First-principles data

| Formula | Space group | Functional | Result |
|---|---|---|---|
| Cu5Cr2O10 | P-1 | Boltzmann equation in r2SCAN+U | relative contribution of phonon coherences to the lattice thermal conductivity at 300 K (BTE, r2SCAN+U) 14.32 %; mean relative phonon linewidth at 300 K (BTE, r2SCAN+U) 3.91 % |
| YMoO₃ | Pnma | Boltzmann equation in r2SCAN+U | relative contribution of phonon coherences to the lattice thermal conductivity at 300 K (BTE, r2SCAN+U) 29.00 %; mean phonon Γ/ω (r2SCAN+U, 300 K) 6.5 % |
| Ca₂VCl₆ | C2/m | Boltzmann equation in r2SCAN+U+rVV10 | relative contribution of phonon coherences to the lattice thermal conductivity at 300 K (BTE, r2SCAN+U) 5.00 %; lattice thermal conductivity anisotropy ratio κ_max/κ_min at 300 K (dispersion-corrected r2SCAN+U) 8.1; frequency-normalised mean phonon broadening at 300 K in r2SCAN+U with van der Waals interactions 2.5 % |
| Rh2TeO6 | Pnnm | Boltzmann equation in r2SCAN+U | relative contribution of phonon coherences to the lattice thermal conductivity at 300 K (BTE, r2SCAN+U) 1.07 %; maximum-to-minimum directional phonon thermal conductivity ratio at 300 K from r²SCAN+U 1.49; r2SCAN+U phonon thermal conductivity at 300 K in the direction of poorest heat conduction 27.15 W/mK; mean phonon Γ/ω (r2SCAN+U, 300 K) 0.7 %; directionally averaged κL at 300 K (BTE, r2SCAN+U) 33.17 W/mK |